* ordered Mg<sub>0.25</sub>Zn<sub>0.75</sub>S<sub>0.5</sub>Te<sub>0.5</sub> [C2, No. 5], +0.8% axial strain in the [100] direction: r²SCAN calculated E<sub>g</sub> (direct) 2.220 eV
* NbMnRuIr [F-43m, No. 216], (111) biaxial strain, ε = +1%: vdW-DF-cx total magnetic moment per atom 1.2 Bohr magnetons per atom
* HfZrB4 [Pmmm]: SevenNet-l3i5 (machine-learned potential) ΔE<sub>f</sub> -1.0 eV/atom
* ScPd<sub>2</sub>Zn<sub>3</sub> [P4mm, No. 99]: GGA-PBEsol compression modulus 124 GPa
* CdHg<sub>5</sub>Se<sub>2</sub>Te<sub>4</sub> [Cm, No. 8], under 2 GPa pressure: Stillinger-Weber (force field) lowest optical-branch frequency at the BZ center (negative for an imaginary mode) 36.47 cm^-1
* rutile VO<sub>2</sub>, +1% axial strain in the [110] direction: r²SCAN density of states within about 0.2 eV of the Fermi energy 0.457 states/eV per atom, spin polarization ratio near the Fermi energy 100 %, largest atomic spin magnetic moment 0.974 Bohr magnetons, energy relative to the unstrained structure 1.402 meV atom⁻¹, tension-positive uniaxial stress 4.561 GPa
* CsBa<sub>2</sub>F<sub>5</sub> [I4/mmm, No. 139]: GGA-PBEsol calculated E<sub>gap</sub> 5.8 eV
* GaAlAsN [P3m1, No. 156]: GGA-PBEsol compression modulus 96 GPa
* PbCl4 [I-42m]: HSE06+D3 calculated E<sub>g</sub> (direct) 3.501 eV
* B<sub>2</sub>AsSb [R3m, No. 160], +1.5% axial strain in the [1-100] direction: r²SCAN lowest optical-branch frequency at the BZ center (negative for an imaginary mode) 115.9 cm^-1, mean phonon thermal conductivity κ<sub>ph</sub> at a temperature of 300 K 270.8 W m⁻¹ K⁻¹, lattice thermal conductivity perpendicular to the c axis at 300 K 312.2 W m⁻¹ K⁻¹, lattice contribution to the c-axis thermal conductivity at 300 K 187.8 W m⁻¹ K⁻¹, average κ<sub>L</sub> at 300 K (isotopically pure) 350.5 W m⁻¹ K⁻¹
* W<sub>3</sub>Ni<sub>2</sub> [C2/m, No. 12]: HSE calculated E<sub>gap</sub> 0.0 eV
* CaAuAs [P6<sub>3</sub>mc, No. 186]: GGA-PBEsol shear modulus (VRH average) 33.05 GPa, E<sub>Hill</sub> 84.58 GPa, single-crystal elastic constant C11 160.7 GPa, single-crystal elastic constant C12 89.08 GPa, single-crystal elastic constant C13 28.64 GPa, single-crystal elastic constant C33 61.30 GPa
* Ga<sub>3</sub>Al<sub>3</sub>TeSe<sub>2</sub>S<sub>3</sub> [P31m, No. 157]: HSE06+D3(BJ) calculated E<sub>g</sub> (direct) 2.222 eV
* Al<sub>5</sub>N<sub>2</sub>P<sub>2</sub>As [R3m, No. 160], -3% axial strain in the [1-100] direction: r2SCAN+rVV10 mean atomic volume 16 Å³ per atom
* Co<sub>2</sub>CrSe<sub>4</sub> [P-42m, No. 111]: vdW-DF-cx total magnetic moment per atom 0.3 Bohr magnetons per atom
* Cu<sub>3</sub>As [P6<sub>3</sub>22, No. 182]: r²SCAN density of states within about 0.2 eV of the Fermi energy 0.418 states/eV per atom